Computed values

Crystal, Symmetry, Case, experimental value, Method, Remark, Result
W2Se3S, -, sheet, -, DFT-PBE, doubtful, CBM depth below vacuum 3.48 eV
IrPtO4, P-3m1, -, -, PBE+D3(BJ), -, bulk elastic modulus 80 GPa
Sc4AlGaN6, C2/m, -, -, SevenNet-l3i5 (machine-learned potential), -, atomic volume 10.7 Å³/atom
MgCdZn2O4, P3m1, +2.25% biaxial strain in the (0001) plane, -, RPBE, -, computed band gap Eg 0.37 eV
wurtzite beryllium telluride, P6_3mc, +1.5% biaxial strain in the (0001) plane, -, GFN1-xTB (tight binding), -, strain energy Es 6.298 meV per atom; mean in-plane stress σ∥ (positive = tensile) 3.062 GPa
spinel CdY2Se4, Fd-3m, -, -, GLLB-SC, -, CBM effective mass 0.20 mₑ
GeSiTa6, Pm-3, "+1% biaxial strain in the (110) plane, other dimensions held", -, SevenNet-0 (machine-learned potential), -, strain energy Es 4.497 meV per atom; mean in-plane stress σ∥ (positive = tensile) 4.145 GPa
cubic diamond (carbon), -, -, "a = 3.567 Å (diamond, natural diamond), density = 3.52 g/cm³ (diamond, CVD)", rev-vdW-DF2, -, cell parameter a 3.569 Å; crystal density 3.510 g/cc; average nearest-neighbor distance ⟨dNN⟩ 1.545 Å; shortest interatomic distance involving C 1.545 Å